* Li2RbSe4V (I-42m, #121): r²SCAN+rVV10 m*_DOS (electrons) 1.4 m_e, 300 K effective density of conduction-band states NC 4.3e+19 per cm³, energy separation between the two lowest conduction bands 0.11 eV, hole effective mass mh* 1.4 m_e, m*_DOS,h 2.0 m_e, hole effective density of states (Nv) at room temperature 7e+19 per cm³
* TlInPo2 (I4/mcm): r²SCAN+rVV10 m*_DOS (electrons) 0.36 m_e, 300 K effective density of conduction-band states NC 5.5e+18 per cm³, energy separation between the two lowest conduction bands 1.52 eV, hole effective mass mh* 0.36 m_e, m*_DOS,h 0.43 m_e, hole effective density of states (Nv) at room temperature 7e+18 per cm³
* CaTa2O6 (Pm-3): DFT-r2SCAN m*_DOS (electrons) 2.2 m_e, 300 K effective density of conduction-band states NC 7.9e+19 per cm³, energy separation between the two lowest conduction bands 0.00 eV, hole effective mass mh* 4.3 m_e, m*_DOS,h 8.0 m_e, hole effective density of states (Nv) at room temperature 5.7e+20 per cm³
* CaCl5CoK (C2/c, #15): r²SCAN+U+rVV10 m*_DOS (electrons) 22 m_e, 300 K effective density of conduction-band states NC 2.6e+21 per cm³, energy distance to the next-lowest conduction band with the same spin orientation 0.00 eV, hole effective mass mh* 12 m_e, m*_DOS,h 8.6 m_e, hole effective density of states (Nv) at room temperature 6.3e+20 per cm³